Simulation summary

* α-Al2O3 (R-3c), interstitial Co, charge +1, spin 1, about S6 symmetry, nucleus: Co with 6 O at 2.05 Å and 2 Al at 2.18 Å, part of the defect and with the most spin: HSE (remark: transition-metal guests' couplings missed their lab check; the orbital term is left out, and may be large) principal ⁵⁹Co hyperfine value (smallest in size) -166 MHz, principal ⁵⁹Co hyperfine value (middle in size) -166 MHz, principal ⁵⁹Co hyperfine value (largest in size) -235 MHz, core-polarization part of the isotropic ⁵⁹Co hyperfine coupling -225 MHz